Calculations on a surface Ni atom (bonded to 4 Si, and to C of the adsorbate; 0.1 Å above the adsorbate-free surface's top heavy atom) beside intact adsorbed CpH on bare NiSi(010), in the setting Pnma, whose b is the shortest axis (coverage 0.89 per nm²) with r2SCAN+rVV10 (remark: the thin slab distorts; the surface is metastable, as it has a lower form) yield a shortest Ni-Si bond distance of 2.25 Å, a Ni-Si bond length (max) of 2.37 Å and a nickel–carbon bond distance to the adsorbate of 2.31 Å.